a mean-field microkinetic model on r²SCAN+rVV10//rev-vdW-DF2 (worse than guessing on published processes) run on thermal ALD of Ru on Ru(10-15) using Ru(acac)2(CO)2 and H2O, doses: 10 Pa for 2 s then 100 Pa for 10 s, with 5 s purges, acac: acetylacetonate (remark: this model missed its lab check; every site acts as a step edge in the model; the precursor already loosens a ligand as it lands; the model has no sink for the precursor's carbon, so any that stays limits growth) finished: lowest temperature of the ALD window (scanned from 50 to 400 °C) = 200 °C